1. hydrogen interstitial (H_i) in amorphous Ga2O3, +1 charge, hydroxyl H on an O linked to Ga at 1.89, 1.99 Å, next O at 1.97 Å from H: r²SCAN (remark: a learned potential made the glass; this method's wavenumbers just missed their lab check) harmonic vibrational frequency of the O-H stretch 3381 cm-1, interatomic distance of the O–H bond 0.985 angstrom, net atomic charge of H from Bader analysis 0.63 e
2. H interstitial in low-density amorphous InGaZnO4 (5.53 g/cm³), +1 charge, hydroxyl H on an O linked to In at 2.06, 2.10 Å, next O at 1.81 Å from H: r²SCAN (remark: a learned potential made the glass; this method's wavenumbers just missed their lab check) harmonic vibrational frequency of the O-H stretch 3270 cm-1, interatomic distance of the O–H bond 0.988 angstrom, net atomic charge of H from Bader analysis 0.63 e
3. H_i defect in amorphous In-Ga-Zn oxide, cation ratio In:Ga:Zn = 2:1:1, Q = +1, μ_3-hydroxo, r(In–O) = 2.20, 2.49 Å, r(Zn–O) = 2.27 Å, shortest r(H···O′) = 2.16 Å: r²SCAN (remark: a learned potential made the glass; this method's wavenumbers just missed their lab check) harmonic vibrational frequency of the O-H stretch 3561 cm-1, interatomic distance of the O–H bond 0.977 angstrom, net atomic charge of H from Bader analysis 0.58 e
4. H_i in a-In-Ga-O (In:Ga = 3:1), charge +1, hydroxyl O bonded to Ga at 1.91 Å and In at 2.22 and 2.27 Å, next O at 1.68 Å from H: r²SCAN (remark: a learned potential made the glass; this method's wavenumbers just missed their lab check) harmonic vibrational frequency of the O-H stretch 3160 cm-1, interatomic distance of the O–H bond 0.994 angstrom, net atomic charge of H from Bader analysis 0.62 e
5. H_i in a-In-Zn-O (In:Zn = 1:2), charge state q = -1, hydroxyl with r(O–Zn) = 1.99, 2.04, 2.06 Å and r(H···O) = 2.71 Å to the next O: r²SCAN (remark: a learned potential made the glass; this method's wavenumbers just missed their lab check) harmonic vibrational frequency of the O-H stretch 3604 cm-1, interatomic distance of the O–H bond 0.969 angstrom, net atomic charge of H from Bader analysis 0.55 e
6. interstitial H in amorphous In-Ga-Zn oxide (In:Ga:Zn = 1:4:1), charge +1, as a hydroxyl whose O is bonded to Ga at 1.87 Å, In at 2.25 Å, with the next O 2.42 Å from H: r²SCAN (remark: a learned potential made the glass; this method's wavenumbers just missed their lab check) harmonic vibrational frequency of the O-H stretch 3669 cm-1, interatomic distance of the O–H bond 0.971 angstrom, net atomic charge of H from Bader analysis 0.61 e
7. H_i in a-In-Ga-O (In:Ga = 1:2), -1 charge, hydroxyl H on an O linked to Ga at 1.87, 2.00 Å, next O at 1.89 Å from H: r²SCAN (remark: a learned potential made the glass; this method's wavenumbers just missed their lab check) harmonic vibrational frequency of the O-H stretch 3421 cm-1, interatomic distance of the O–H bond 0.982 angstrom, net atomic charge of H from Bader analysis 0.62 e
8. H_i in a-Ga-Zn-O (Ga:Zn = 1:1), charge state -1, OH group bound to Ga (1.90 Å) and Zn (1.96 Å) through O, H···O distance to the next O 1.51 Å: r²SCAN (remark: a learned potential made the glass; this method's wavenumbers just missed their lab check) harmonic vibrational frequency of the O-H stretch 2870 cm-1, interatomic distance of the O–H bond 1.008 angstrom, net atomic charge of H from Bader analysis 0.61 e
9. H_i in a-In-Ga-O (In:Ga = 1:5), -1 charge, hydroxyl H on an O linked to Ga at 1.85, 1.97 Å, next O at 1.52 Å from H: r²SCAN (remark: a learned potential made the glass; this method's wavenumbers just missed their lab check) harmonic vibrational frequency of the O-H stretch 2665 cm-1, interatomic distance of the O–H bond 1.019 angstrom, net atomic charge of H from Bader analysis 0.65 e
10. H_i defect in amorphous In-Ga-Zn oxide, cation ratio In:Ga:Zn = 2:3:1, charge state -1, OH group bound to Ga (1.87 Å) and In (2.16 Å) through O, H···O distance to the next O 2.04 Å: r²SCAN (remark: a learned potential made the glass; this method's wavenumbers just missed their lab check) harmonic vibrational frequency of the O-H stretch 3482 cm-1, interatomic distance of the O–H bond 0.979 angstrom, net atomic charge of H from Bader analysis 0.63 e
11. hydrogen interstitial (H_i) in amorphous In2O3, charge state q = -1, hydroxyl with r(O–In) = 2.23, 2.26, 2.29 Å and r(H···O) = 2.15 Å to the next O: r²SCAN (remark: a learned potential made the glass; this method's wavenumbers just missed their lab check) harmonic vibrational frequency of the O-H stretch 3623 cm-1, interatomic distance of the O–H bond 0.973 angstrom, net atomic charge of H from Bader analysis 0.61 e